Pt₆Ag₂Zn (space group Fmmm, no. 69), (001) in-plane biaxial strain of +2.4% by DFT-HSE06 -> electronic density of states near the Fermi level (within about 0.2 eV) 0.565 states/eV per atom, strain energy 12.95 meV atom⁻¹, average in-plane stress (σ_xx + σ_yy)/2 (tensile > 0) 5.008 GPa
MnRuIr₄ (space group P2/m, no. 10) by TASK -> electronic density of states near the Fermi level (within about 0.2 eV) 0.765 states/eV per atom, spin polarization near the Fermi level 21.39 %, maximum atom-resolved spin moment 3.684 Bohr magnetons
Rb2VBr5 (space group I4mm) by DFT (LDA) (remark: doubtful: the average over energy may be far from the value at the Fermi level itself, and can even change the other way) -> electronic density of states near the Fermi level (within about 0.2 eV) 0.905 states/eV per atom
Ni₃Te₄ (space group R3̄m, no. 166) by SCAN -> electronic density of states near the Fermi level (within about 0.2 eV) 0.698 states/eV per atom
PtZn8 (space group I4/mmm) by WC -> electronic density of states near the Fermi level (within about 0.2 eV) 0.252 states/eV per atom
GdAuGe (space group P6₃/mmc, no. 194) by DFT-r2SCAN -> electronic density of states near the Fermi level (within about 0.2 eV) 0.303 states/eV per atom, spin polarization near the Fermi level 71.31 %, maximum atom-resolved spin moment 6.807 Bohr magnetons
Ni₅AlSe₂ (space group I4/mmm, no. 139), (001) in-plane biaxial strain of +2.25% by TASK -> electronic density of states near the Fermi level (within about 0.2 eV) 0.556 states/eV per atom
Nb₄Al₃Mo₂ (space group P3̄m1, no. 164) by r2SCAN+SOC -> electronic density of states near the Fermi level (within about 0.2 eV) 0.747 states/eV per atom